Simulation summary

* 2×1-reconstructed Si(100) with OH and H sharing each dimer and no alternation of the OH side along the row, reaction O-H* + MoO2Cl2 → O-MoO2Cl* + HCl (first ligand exchange), 1.18 nm² surface cell: HSE06-D3(BJ)//r2SCAN+rVV10 with a ωB97M-V cluster correction (remark: not checked against measurements) adsorption energy before reaction (negative if bound) -1.08 eV, reaction energy (from the separated reactants to the separated products) -0.41 eV, reaction energy (from the separated reactants to the adsorbed products, before desorption) -0.57 eV, desorption energy of the gaseous product 0.16 eV